DFT results

With DFT-r2SCAN, we obtain for a dangling bond on a Ga atom bonded to three As, with F added, near the interface of HfO2 on GaAs(110) (0.9 Å into GaAs from interface 1 (top (110) face of GaAs, in contact with HfO2)) (remark: one site in one model; the site was built around H, so may be tight; a lower structure may be missing; the passivant also bonds to other atoms; not checked against measurements) a binding energy (positive if bound) relative to interstitial F 6.7 Å into the GaAs (Fermi level at the VBM of GaAs) of 2.68 eV, a binding energy (positive if bound) relative to interstitial F 6.7 Å into the GaAs (Fermi level at mid-gap of GaAs) of 2.68 eV and a binding energy (positive if bound) relative to interstitial F 6.7 Å into the GaAs (Fermi level at the CBM of GaAs) of 2.54 eV.